Computed values

We ran G0W0 from r2SCAN, with spin-orbit coupling where it matters, averaged at 300 K, over all directions on ZnBeSe2 in Pmn2_1 (start: r²SCAN, carriers: holes) and found that its direction-averaged hole mass from G0W0 is 0.59 m0.